Relaxed structures from a DFT study of the gas-phase protolysis MoCp2Cl2 + CH3OH → Mo(CH3O)Cp2Cl + HCl

They can include metastable forms and fragments. Learned potentials proposed many of the starting structures.

A free molecule (11 C, 1 Cl, 13 H, 1 Mo and 1 O atoms, singlet), relaxed in ωB97X-D3(BJ):
27
pbc="F F F"
Mo -0.389 -0.213 -0.013
C 1.064 1.037 -2.282
H 1.358 1.855 -1.59
H 0.924 1.486 -3.284
H 1.942 0.359 -2.353
O -0.103 0.378 -1.909
C 1.116 -1.807 -0.845
H 1.335 -1.807 -1.911
C 1.735 -0.978 0.134
H 2.612 -0.35 -0.008
C 1.052 -1.237 1.368
H 1.351 -0.846 2.335
C -0.005 -2.172 1.131
H -0.703 -2.576 1.862
C 0.071 -2.53 -0.24
H -0.628 -3.177 -0.764
C -0.486 0.932 1.928
H -0.016 0.604 2.85
C -1.819 0.625 1.533
H -2.537 -0.003 2.055
C -2.065 1.375 0.338
H -2.968 1.327 -0.265
C -0.911 2.112 0.014
H -0.781 2.695 -0.895
C 0.1 1.82 0.959
H 1.101 2.245 0.988
Cl -2.351 -1.155 -1.133

The reactants' complex (11 C, 2 Cl, 14 H, 1 Mo and 1 O atoms, singlet), relaxed in ωB97X-D3(BJ):
29
pbc="F F F"
Mo -0.798 -0.623 0.263
C -2.222 0.429 1.649
H -2.961 -0.133 2.215
C -2.396 0.981 0.335
H -3.27 0.852 -0.298
C -1.218 1.693 -0.018
H -1.029 2.173 -0.974
C -0.277 1.538 1.012
H 0.745 1.912 0.989
C -0.909 0.778 2.056
H -0.468 0.53 3.018
C 0.906 -1.214 1.569
H 1.278 -0.586 2.374
C 1.386 -1.186 0.224
H 2.137 -0.514 -0.191
C 0.724 -2.251 -0.459
H 0.817 -2.479 -1.518
C -0.152 -2.898 0.435
H -0.843 -3.694 0.171
C -0.087 -2.246 1.693
H -0.64 -2.524 2.588
Cl -2.787 -1.892 -0.351
Cl -0.693 -0.293 -2.168
C 2.354 2.145 -2.623
H 1.621 2.738 -3.202
H 2.78 1.373 -3.29
H 3.168 2.816 -2.308
O 1.78 1.583 -1.456
H 1.054 0.993 -1.737
